A (100)-oriented surface of NaAuO$_{2}$ in Cmcm (7.2-Å-thick slab) was studied in hybrid DFT (HSE06), where its surface energy equals 0.20 J/m2.

Within OFR2, a (100)-oriented surface of HfPd$_{2}$Cu in Pmmn (9.1-Å-thick slab) (remark: doubtful: it includes the strain energy of another functional's geometry) is found to have a surface energy of 1.77 J/m2.

A (11-20)-oriented surface of TiRhZn in P-3m1 (4.3-Å-thick slab) was studied in DFT (PBEsol), where its surface energy equals 1.76 J/m2.

Within hybrid DFT (HSE06), a (010)-oriented surface of K$_{2}$CdSbH in P2$_{1}$/m (7.2-Å-thick slab) is found to have a surface energy of 0.31 J/m2.

A (110)-oriented surface of Fe$_{4}$Ir in I4/m (9.1-Å-thick slab) was studied in DFT (PBEsol), where its surface energy equals 3.04 J/m2.

Within hybrid DFT (HSE06), a (101)-oriented surface of Cs$_{2}$TeCl$_{4}$I$_{2}$ in I4/mmm (6.3-Å-thick slab) is found to have a surface energy of 0.04 J/m2.

The (100) surface of Ti2TaGe2 in P4/mbm (6.8 Å film) was studied in hybrid DFT (HSE06) (remark: doubtful: it includes the strain energy of another functional's geometry), where its surface energy equals 2.57 J/m2.

Within r²SCAN+SOC, a (010)-oriented surface of TaNb$_{2}$Mo$_{3}$ in Amm2 (9.6-Å-thick slab) (remark: doubtful: it includes the strain energy of another functional's geometry) is found to have a surface energy of 3.25 J/m2.

Within hybrid DFT (HSE06), a (101)-oriented surface of Fe$_{4}$CoSi in P4/mmm (10.6-Å-thick slab) (remark: doubtful: it includes the strain energy of another functional's geometry) is found to have a surface energy of 2.05 J/m2.

Within hybrid DFT (HSE06), a (101)-oriented surface of Ca$_{9}$In$_{4}$ in I4/m (14.7-Å-thick slab) (remark: doubtful: it includes the strain energy of another functional's geometry) is found to have a surface energy of 0.62 J/m2.

The (100) surface of TiV5 in Cmmm (8.6 Å film) was studied in r²SCAN+D3(BJ), where its surface energy equals 2.99 J/m2.

The (10-10) surface of Hf2Pd3In in P-3m1 (4.0 Å film) was studied in DFT (PBEsol), where its surface energy equals 1.68 J/m2.

The (100) surface of Mg3ZnGa4 in Immm (4.5 Å film) was studied in MACE-MPA-0 (machine-learned potential), where its surface energy equals 0.59 J/m2.

Within vdW-DF3-opt1, the (001) surface of TiNbCN in C2/m (15.5 Å film) (remark: doubtful: it includes the strain energy of another functional's geometry) is found to have a surface energy of 2.07 J/m2.

Within DFT (r2SCAN), a (001)-oriented surface of Y$_{2}$Pd$_{2}$Cu$_{3}$ in C2/m (11.8-Å-thick slab) is found to have a surface energy of 1.39 J/m2.

A (010)-oriented surface of Mg$_{2}$Zn$_{2}$Se$_{3}$Te in Cm (4.2-Å-thick slab) was studied in hybrid DFT (HSE06), where its surface energy equals 0.30 J/m2.